Simulation summary

- amorphous Si₃N₄ with 4.3 NH₂ and 4.3 NH per 100 Å² of surface, inhibitor layer of butyltrihydroxysilane (bound by Si(nBu)(OH)3 + NH2* → SiC4H11O3* + NH3), in-plane cell area 1.16 nm²: r²SCAN+rVV10 (remark: this method missed its lab check on layers' densities and losses; one patch of a glass that a learned potential made; the slab has a lower form) maximum coverage before sites run out or added molecules gain over 0.5 eV less than the first 3.4 molecules per nm²